{"formula": "Ti2IrNiGe2", "sg": "Pmn21", "xc": "DFT (PBE)", "mean atomic volume [A^3/atom]": 14.9}
{"formula": "alpha-quartz GeO2", "sg": "P3221", "case": "neutral interstitial oxygen, O-rich case, periodic cell with 27 atoms", "xc": "r²SCAN+D3(BJ)-ATM", "energy of formation [eV]": 2.02}
{"formula": "PbFCl-type ZrOS", "case": "(100) facet, t_film = 3.6 Å", "xc": "r²SCAN+D3(BJ)", "γ_surf [J m⁻²]": 0.65}
{"formula": "SrZn2P2", "sg": "P-3m1", "case": "copper-on-zinc substitution, substituted fraction x = 1/12", "xc": "r2SCAN meta-GGA", "substitutional energy [eV]": 0.90}
{"formula": "ordered Zr0.5Ti0.5O2", "sg": "P2/c", "case": "(010) facet, t_film = 11.0 Å", "xc": "vdW-DF-cx", "remark": "doubtful: it includes the strain energy of another functional's geometry", "γ_surf [J m⁻²]": 1.73}
{"formula": "Nb2O5", "sg": "Pmmn", "case": "(100) facet, t_film = 9.5 Å", "xc": "DFT (PBEsol)", "calculated smallest direct gap [eV]": 2.060, "measured": "bulk Nb2O5 (orthorhombic, Pbam): band gap 3.5 eV"}
{"formula": "PtSTe", "sg": "Cm", "xc": "DFT (PBEsol)", "unit-cell parameter a [angstrom]": 10.39, "b-axis lattice constant [angstrom]": 7.582, "cell length c [angstrom]": 8.351}
{"formula": "TiFeSb4", "sg": "I422", "case": "(100) facet, t_film = 13.3 Å", "xc": "WC", "remark": "doubtful: it includes the strain energy of another functional's geometry", "γ_surf [J m⁻²]": 0.81}